DFT results

Crystal	System	Theory	Remark	Binding energy Eb of the rhodium 3d5/2 level with respect to the Fermi energy after calibration to one experimental line [eV]	Rh 3d5/2 chemical shift referenced to the substrate's own Rh 3d5/2 line [eV]
bare Rh(111) surface	surface Rh atom (bonded to 9 Rh, and to C of the adsorbate; 0.1 Å above the adsorbate-free surface's top heavy atom) beside intact adsorbed CF3COOH, 1.01 nm⁻² coverage	PBEsol ΔSCF on r2SCAN+rVV10 geometries	its lab check passed, but had no case like this	307.02	-0.20